First-principles data

Rb3AuH5 (#140) by r2SCAN -> formation energy -0.19 eV/atom
NpP2 (#107) by r2SCAN -> mass density 8.31 g/cm^3, E_hull (compound itself excluded from the hull) 71 meV atom⁻¹, crystal binding energy relative to isolated atoms 4.70 eV/atom, total DOS at the Fermi energy 0.34 per eV per atom
K2NaAuTe2 (#72) by PBE -> shear elastic modulus 5.9 GPa, Young's modulus 15 GPa
UPtSi (#62) by PBE -> volume per atom 18.7 Å^3/atom
K2Ta3I6Cl3 (#12) by rev-vdW-DF2 -> volume per atom 33.2 Å^3/atom
Cu3Mo2O8(OH)2 (#2) by r2SCAN -> largest local moment 0.70 Bohr magnetons, saturation magnetic polarisation J_s 0.06 T, energy change from FM to the most stable non-FM ordering -2 meV per magnetic atom
Li11Ni2N5 (#1) by r2SCAN -> largest local moment 1.12 Bohr magnetons, saturation magnetic polarisation J_s 0.00 T, energy change from FM to the most stable non-FM ordering -33 meV per magnetic atom
FeOF (iron(III) oxyfluoride) (#29) by r²SCAN+U -> calculated electronic band gap 2.94 eV
Ba2YAlSe5 (#11) by r²SCAN+rVV10 -> mass density 4.85 g/cm^3, E_hull (compound itself excluded from the hull) 84 meV atom⁻¹, crystal binding energy relative to isolated atoms 4.85 eV/atom
Fe3ThN4 (I-42m) by r2SCAN -> mass density 8.18 g/cm^3, E_hull (compound itself excluded from the hull) 93 meV atom⁻¹, crystal binding energy relative to isolated atoms 5.44 eV/atom, total DOS at the Fermi energy 0.46 per eV per atom
BaGa2SnSe6 (P1) by PBEsol -> magnetic moment 0.00 μB per atom
Li2SnSe3 (#162) by evGW0 from PBE -> evGW0 direct band gap 1.81 eV